| Compound | Space group | System | Method | Remark | Result |
|---|---|---|---|---|---|
| CuPt-ordered InSb0.5As0.5 | - | (11-20) surface plane | r2SCAN+rVV10 | - | surface energy γ 0.6 J m⁻² |
| trigonal TiScO | P3m1 | - | r2SCAN meta-GGA | - | site magnetic moment (max.) 0.15 μB; saturation magnetic polarisation Js 0.13 T; absolute value of the spin polarization at EF 31 %; energy change from FM to the most stable non-FM ordering 7 meV per magnetic atom |
| triclinic VS2I2 | P-1 | - | r2SCAN+D4 | - | site magnetic moment (max.) 1.08 μB; saturation magnetic polarisation Js 0.00 T; energy change from FM to the most stable non-FM ordering -86 meV per magnetic atom |
| Fe4Al3Si | P4/mmm | - | r2SCAN meta-GGA | - | magnetic moment per atom 0.0 μB/atom |
| tetragonal V2TaC | P4/nmm | - | r2SCAN meta-GGA | - | calculated band gap 0.0 eV |
| cubic BAs | F-43m | - | r2SCAN meta-GGA | - | degree of elongation of the equilibrium particle shape 1; equilibrium morphology flatness 1; mean specific surface energy of the Wulff polyhedron 1.61 J m⁻²; nanoparticle formation energy (size 5 nm) 0.069 eV atom⁻¹; equilibrium morphology sphericity 0.954 |
| rhombohedral CuSiAsTe | R3m | (11-20) surface plane | r2SCAN+rVV10 | - | E_vac − EF 4.8 eV |
| rhombohedral Zr2HfYN4 | R3m | (01-18) surface plane | RPBE | - | RPBE-calculated hydrogen adsorption energy ΔE_H* -0.35 eV; E_ads of OH (RPBE) -1.677 eV; E_ads(H) − E_ads(OH) (RPBE) 1.32 eV |
| La36NbW5O72 | P-1 | - | r2SCAN meta-GGA | the magnetic order is undecided | site magnetic moment (max.) 0.03 μB; saturation magnetic polarisation Js 0.01 T; absolute value of the spin polarization at EF 52 % |
| orthorhombic V2SrO6 | Pnma | - | HSE06 hybrid DFT | - | high-frequency dielectric constant ε∞ 3.86; lowest optical phonon frequency at Γ 61 cm⁻¹; highest Γ-point phonon frequency including LO–TO splitting 1108 cm⁻¹ |
| wolframite-type MoMnO4 | - | - | HSE06 hybrid DFT | - | calculated band gap 2.8 eV |
| orthorhombic BiSmS3 | Pnma | - | r2SCAN meta-GGA | - | ε∞ (r2SCAN) 8.97 |